1. K5Na(IO3)6 in P1: r²SCAN volume per atom 17.5 Å^3/atom
2. NaLi2As in P63/mmc, hexagonal: r²SCAN volume per atom 16.8 Å^3/atom
3. Ba4SbI5 in Immm, orthorhombic: r²SCAN+rVV10 enthalpy of formation -1.89 eV per atom
4. CaPd3 in P63/mmc, interstitial H: r²SCAN E_bind (single H interstitial) 0.83 eV, V(host + one H atom) − V(host) 2.8 Å^3, H-induced change in net cell magnetic moment (one atom added) 0.00 Bohr magnetons
5. CeCo2Si2(103) surface in I4/mmm, tetragonal: r²SCAN surface energy γ 1.61 J/m^2
6. AlN: AlN with 1 Ge, 1 O and 1 H added, and 1 Al and 2 N removed, structure 708ad9: r²SCAN relative energy (starting structure = 0) -1.37 eV
7. WRe47 in P-62m, hexagonal: r²SCAN mass per unit volume 20.97 g/cm³, decomposition energy ΔEd (compound minus competing phases) 15 meV per atom, density of states at the Fermi level 0.72 per eV per atom
8. KLiZnO2 in C2/m, monoclinic: DD-r²SCANH with spin-orbit coupling bandgap difference (lowest direct − fundamental, DD-r2SCANH) 0.00 eV
9. Nd3Cu4Ge4 in Immm, (121) surface: PET-MAD (on structures that it relaxed, not DFT) activation energy for dissociative chemisorption of H2(g) (ML potential energies and geometries) 0.00 eV
10. VBO4 in I-4: r²SCAN+rVV10 volume per atom 13.3 Å^3/atom
11. Y2Ni2O7 in Fd-3m, element: O, temperature: 1200, vacancies: 2: PET-MAD, by classical dynamics (remark: an upper limit) base-10 logarithm of the oxygen tracer diffusivity D* (or its upper bound) at 1200 K and 2% vacancies on the O sublattice, by MD using a universal MLIP -7.66 cm²/s, log₁₀ O-ion conductivity (or upper bound) at 1200 K with 2% O vacancies from MD with a universal interatomic potential -1.95 S/cm
12. BaCu2AsF in R-3m, rhombohedral: HSE06 theoretical electronic band gap 0.50 eV